First-principles data

When the band of the O-C stretch of CH3 bonded to O (2 modes per cell) at the reacting site after the step N-H* + SiPh(OMe)3 → N-SiPh(OMe)2* + MeOH on β-Si<sub>3</sub>N<sub>4</sub>(0001) covered with NH<sub>2</sub> (6.0 nm⁻²) and NH (6.0 nm⁻²) (1.5 nm² cell) is calculated with PBEsol (remark: such values missed their lab check in r2SCAN+rVV10; the product may have lower forms), the intensity-weighted mean harmonic frequency is 1088 cm^-1. We ran r2SCAN on an extra Sb atom in amorphous SiBCN with 8% H (charge 0, mean over cells) (remark: not checked against measurements; the glass is a bond-switching model; charge or spin leaves the guest in some cells; the guest binds to a flaw of the glass in some cells; may be too low, as a lower state was found) and found that its E<sub>m</sub> (10 Å, from lowest-energy site) is 2.58 eV.